Computed values

VNbO4 (C2/m), (110) surface, 3.7 Å film; r²SCAN; largest on-site spin moment: 1.533 μ_B
rhombohedral LaFeAl2O6 (R3, no. 146); LDA+U (remark: not the ground state); largest on-site spin moment: 4.188 μ_B
triclinic Mg2CuTeO6 (P1, no. 1); r2SCAN-L; largest on-site spin moment: 0.642 μ_B
tetragonal Cs2CuMnCl6 (I4/mmm, no. 139); r²SCAN; largest on-site spin moment: 4.220 μ_B
(1 1 0)-oriented tetragonal MnBiO4 surface (I41/amd, no. 141), 10.2 Å slab; r²SCAN; largest on-site spin moment: 1.894 μ_B
rhombohedral Na3SmBr6 (R-3, no. 148); HSE; largest on-site spin moment: 5.047 μ_B
monoclinic In3GaAl3P7 (Cm, no. 8), V_P^{×} center (site 1 of 7), supercell of 42 atoms; r2SCANh; largest on-site spin moment: 0.118 μ_B
monoclinic SrB2S4 (Cc, no. 9), Bi_S center (site 2 of 4), 1 out of 24; r2SCAN+D4 (remark: doubtful: the result may have an error that comes from the set-up or the analysis); largest on-site spin moment: 0.196 μ_B
(0 0 1)-oriented triclinic CuZn2P2O8 surface (P-1, no. 2), 6.1 Å slab; GGA-PBEsol; largest on-site spin moment: 0.602 μ_B
Sn3O4 (P21/c), Ga substituting for Sn (3-fold site), 1 in 12; rVV10 (remark: doubtful: differences from other cells or methods may come from unequal k-meshes, smearings or other settings); largest on-site spin moment: 0.088 μ_B
tetragonal MnAl3 (P42/mnm, no. 136); MVS; largest on-site spin moment: 1.270 μ_B
(1 1 0)-oriented cubic Fe2NiGa surface (F-43m, no. 216), 4.0 Å slab; HSE; largest on-site spin moment: 3.279 μ_B